According to r²SCAN, PdAuAgIn [I-4m2] ((100) biaxial strain, ε = -2.4%) has a density of electronic states g(E) within roughly 0.2 eV on either side of the Fermi level of 0.338 states/eV per atom, a Fermi-surface average of v_F of 10.67 10⁵ m/s, a strain energy per atom of 6.854 meV/atom and a direction-averaged in-plane stress σ_ip (positive for tension) of -3.046 GPa.

At the GGA-PBEsol level, Ga [Cmcm] (at 9 GPa) shows a volume change of -10.51 %.

At the HISS level, Nb2PtSi2 [Immm] (same cell size and shape as Nb2NiSi2) shows a calculated bandgap energy of 0.00 eV.

According to DD-RSH-CAM, KAgF6 [R-3m] (at 1.5 GPa) has a calculated bandgap energy of 6.11 eV.